{"compound": "Si(NH2)3-NHSiH3 + HF reaction in water (Si–N bond breaking, silicon nitride cluster model)", "system": "1 M etchant, 3 more waters treated explicitly, associative channel", "method": "LC-ωPBE-D3(BJ)/SMD//B3LYP-D4", "remark": "this method missed its lab check; the change with temperature is unreliable; probably overstates the barrier, as another protonated group would leave first; ωB97M-V's Si-N barriers are far below those from measured etch rates", "log10 of the pseudo-first-order Eyring rate constant per bond in s⁻¹ at 80 °C and 1 mol/L etchant": 4.2}
{"compound": "the gas-phase reaction Ba(OtBu)2 → Ba(OH)(OtBu) + Me2C=CH2", "method": "ωB97M(2)//PBE0-D3(BJ)", "remark": "not checked against measurements", "ΔH‡ (298 K), one step [kJ/mol]": 257.3}
{"compound": "Si–Te pair (neutral atoms, isolated)", "system": "lowest electronic state found, unrestricted calculation", "method": "scalar-relativistic r2SCAN", "⟨S²⟩ at 1.2 Å": 0.00, "⟨S²⟩ at 1.3 Å": 0.00, "⟨S²⟩ at 1.4 Å": 0.00, "⟨S²⟩ at 1.5 Å": 0.00, "⟨S²⟩ at 1.6 Å": 0.00, "⟨S²⟩ at 1.8 Å": 0.00}
{"compound": "gas-phase dissociation SiH2(iBu)⁻ → SiH2 + iBu⁻", "method": "ωB97M-V//ωB97X-D3(BJ)", "remark": "not checked against measurements", "energy of dissociation at 0 K [eV]": 3.78}
{"compound": "Rh(PF3)⁻ + CO⁺ ion-pair channel of gas-phase Rh(CO)(PF3) under electron impact", "method": "PBE0-D3(BJ)//ωB97X-D3(BJ)", "remark": "not checked against measurements", "0 K thermochemical threshold energy [eV]": 14.34}
{"compound": "wet-etch step in which aqueous HF2⁻ breaks the Ge-Si bond of the SiGe cluster model GeH(GeH3)(SiH3)-SiH3", "system": "3 additional explicit water molecules, 1 M etchant, direct pathway without adduct formation", "method": "ωB97M-V/C-PCM//B3LYP-D4", "remark": "this method missed its lab check", "complexation free energy at 25 °C (reactant complex minus separated reactants) [kJ/mol]": 40.2, "Gibbs energy of the transition state relative to the separated reactants (Si-F forms, Ge-F forms, Ge-Si breaks and H transfer, 25 °C) [kJ/mol]": 177.9, "ΔG of the product complex vs. separated reactants (25 °C) [kJ/mol]": 31.6}
{"compound": "a-InGaZnO4 model prepared by cooling at 3 K/ps", "system": "O atom (bonded to 1 In, 1 Ga and 1 Zn; 3.91 Å from the defect) (the lower in shift of 2 such) at an O vacancy (charge +2; the missing O was bonded to 2 In and 1 Zn; nearest metals In at 2.2 Å, Zn at 2.5 Å, Ga at 2.9 Å, In at 3.4 Å and Zn at 3.5 Å)", "method": "DFT (r2SCAN)", "remark": "not checked against measurements; a learned potential made the glass; without the cell's charged background, about 0.2 eV higher per unit of positive charge; with the core hole its sign may differ", "O 1s binding energy shift in the initial-state approximation, relative to the O mean in the pristine film [eV]": -0.18, "initial-state ΔBE(O 1s) vs. the same atom without the defect [eV]": 0.15}
{"compound": "gaseous Ni(triaz)2", "system": "triaz: 1,3-diisopropyltriazenido", "method": "PBE0-D3(BJ)", "remark": "a ground state's spin is unsure", "minimum Ni-N distance from the central atom to a ligand [Å]": 1.892, "longest Ni–N distance from central atom to ligand [Å]": 1.924, "IAO atomic charge at the Ni centre [e]": 0.83, "Q_Bader of the central Ni [e]": 0.98}